- CaAgGe (P-62m), +0.5% biaxial strain parallel to (0001): vdW-DF-C09 mean density of states in a window of roughly ±0.2 eV centred on EF 0.534 states/eV per atom, strain energy Es 0.552 meV per atom, half-trace of the in-plane stress tensor (compression negative) 0.582 GPa